Calculations on the Si impurity on the (100) surface of cubic Cu (space group Fm-3m, #225) (stepped (9 -1 1) surface without reconstruction, 11.4 Å terraces, steps parallel to [011], one first-layer Cu at the bottom of the step replaced by Si every 7.6 Å along the step) with PBEsol (remark: converged only to about 0.04 eV) yield a change in the work function from the clean surface's of 0.01 eV.